Calculated properties

Ni4Pd2Pt3 [C2/m] by DFT (r2SCAN) => states at Fermi level with spin-orbit coupling 1.15 per eV per atom
Ca3Pt2Ga3 [Cmcm] by DFT (r2SCAN) => states at Fermi level with spin-orbit coupling 0.54 per eV per atom
Hf2Ru5B2As [P4/mbm] by DFT (r2SCAN) => states at Fermi level with spin-orbit coupling 0.30 per eV per atom
V6IrAu [Pm-3] by DFT (r2SCAN) => states at Fermi level with spin-orbit coupling 1.08 per eV per atom
FeRuIrGa [F-43m] by DFT (r2SCAN) => states at Fermi level with spin-orbit coupling 0.38 per eV per atom
Li3Np2ZrS6 [C2/m] by DFT (r2SCAN) => states at Fermi level with spin-orbit coupling 0.28 per eV per atom
PuGeON [Pmmn] by DFT (r2SCAN) => states at Fermi level with spin-orbit coupling 0.51 per eV per atom
Ta (tantalum) [P6_3/mmc] by DFT (r2SCAN) => states at Fermi level with spin-orbit coupling 0.43 per eV per atom, cohesive energy with spin-orbit coupling 7.43 eV/atom [experiment: Ta (Im-3m): cohesive energy 8.1 eV per atom (0 K)]
Y2PtSi2 [C2/m] by DFT (r2SCAN) => states at Fermi level with spin-orbit coupling 0.50 per eV per atom, cohesive energy with spin-orbit coupling 5.64 eV/atom
ZrTiPt6 [P4/mmm] by DFT (r2SCAN) => states at Fermi level with spin-orbit coupling 0.17 per eV per atom, cohesive energy with spin-orbit coupling 6.12 eV/atom
Sc6Sn2Sb [P-62m] by DFT (r2SCAN) => states at Fermi level with spin-orbit coupling 0.77 per eV per atom
Y3Rh2Ir7 [R-3m] by DFT (r2SCAN) => states at Fermi level with spin-orbit coupling 0.87 per eV per atom, cohesive energy with spin-orbit coupling 6.30 eV/atom